Computed values

With r2SCAN+rVV10, we obtain for glassy Si-Al-O-N (cation ratio Si:Al = 53:47, N/(N+O) = 0.37) (remark: a learned potential made the glass) a high-frequency dielectric constant ε∞ of 3.12 and an ε(0) of 7.60. Calculations on amorphous Si50Mg27Y23 oxide with r2SCAN+rVV10 (remark: a learned potential made the glass) yield a high-frequency dielectric constant ε∞ of 2.83 and an ε(0) of 9.30. Calculations on amorphous Sn47Ga25Zn23In5 oxide with r2SCAN+rVV10 (remark: a learned potential made the glass) yield a high-frequency dielectric constant ε∞ of 4.11 and an ε(0) of 14.5. Calculations on glassy Zr-Ge-Te-O (cation ratio Zr:Ge:Te = 77:5:18) with r2SCAN+rVV10 (remark: a learned potential made the glass) yield a high-frequency dielectric constant ε∞ of 4.50 and an ε(0) of 21.7.